Computed values

When the reaction CHO2* + H2O → HCOOH + OH* at a full inhibitor layer of HCOOH (bound by HCOOH + OH* → CHO2* + H2O; 4.1 per nm²) on amorphous SiO2 with 4.1 OH/nm² (lateral cell area: 1.45 nm²) is calculated with r²SCAN+rVV10 (remark: this method missed its lab check on layers' densities and losses; one patch of a glass that a learned potential made; the reference surface relaxed to a lower form; the slab has a lower form), the reaction barrier from the adsorbed state is 0.22 eV, the transition-state level, with the zero of energy at the separated reactants is -0.33 eV, the energy change of reaction from isolated reactants to adsorbed products is -0.84 eV, the E(separated products) − E(separated reactants) is -0.29 eV and the desorption energy E_des of the gas-phase product is 0.54 eV.
We ran HSE06-D3(BJ)//r²SCAN+rVV10 on the reaction PH3(g) + H* → PH2* + H2(g) (exchange with a surface group; the two bonds swap partners) at a surface Si atom that is rebonded to a step on H/Si(001)-(2×1) with rebonded SB-type steps (4.73 nm² slab cell) (remark: not checked against measurements) and found that its energy barrier measured from the adsorbed state is 2.19 eV, its ΔE‡ measured from the infinitely separated reactants is 1.84 eV, its reverse reaction barrier relative to the adsorbed product state is 2.26 eV and its energetic span of the reaction path, desorption included (largest rise from any state to a later one) is 2.19 eV.